Crystal  Space group  Case  Method  Remark  Result
AgAuAl  P-6m2, #187  197Au Mössbauer spectrum  DFT (r2SCAN)  -  nuclear quadrupole splitting of Au 0.45 mm/s; EFG Vzz (Au) 4.24 ×10²¹ V/m²; ηQ(Au) 0.00
LaMg3As3  P6_3/mmc, #194  holes  r²SCAN with spin–orbit coupling  The undoped crystal's own electrons and holes change the coefficient by 10 μV/K or more up to 10¹⁸ per cm³ at 900 K, and the second set's often at heavier doping and lower temperature too. Those values hang on the gap, and on giving electrons and holes the same relaxation time. r2SCAN usually makes a gap too narrow. HSE06 gives these bands a gap of 1.20 eV  maximum PF/τ at 300 K 5.1 ×10¹⁰ W/(m K² s); maximum PF/τ at 600 K 16 ×10¹⁰ W/(m K² s); maximum PF/τ at 900 K 33 ×10¹⁰ W/(m K² s)
Ba3SiO  Imma, #74  -  HSE06 with spin–orbit coupling  -  c-axis Seebeck coefficient αc (undoped, T = 300 K) 399 μV K⁻¹; c-axis Seebeck coefficient αc (undoped, T = 600 K) 168 μV K⁻¹; c-axis Seebeck coefficient αc (undoped, T = 900 K) 78 μV K⁻¹
Ca2Ni3IrP4  P-4m2  193Ir Mössbauer spectrum  DFT (r2SCAN)  -  nuclear quadrupole splitting of Ir -2.02 mm/s; EFG Vzz (Ir) -13.1 ×10²¹ V/m²; ηQ(Ir) 0.00
BaZnSnS4  Fdd2  Ba vacancy, site 8a at 0 0 0.5  hybrid DFT (HSE06)  -  (2+/4+) level relative to the valence band maximum 0.44 eV; (2+/4+) level's depth below the conduction band minimum 2.97 eV
MgIr4Zn2Sn  P4/mmm, #123  193Ir Mössbauer spectrum  DFT (r2SCAN)  -  nuclear quadrupole splitting of Ir 0.45 mm/s; EFG Vzz (Ir) 2.83 ×10²¹ V/m²; ηQ(Ir) 0.39
Mo2CoB2  P4/mbm, #127  -  DFT (r2SCAN)  -  Mo 4d partial density of states at the Fermi level per eV per Mo atom 0.56; Co 3d partial density of states at the Fermi level per eV per Co atom 0.95; B 2p partial density of states at the Fermi level per eV per B atom 0.055
MnRhZn2  Fm-3m, #225  -  r²SCAN with spin–orbit coupling  -  orbital magnetic moment of manganese with spins along [1 1 −1] 0.016 μ_B; orbital magnetic moment of manganese with spins along [1 −1 0] 0.017 μ_B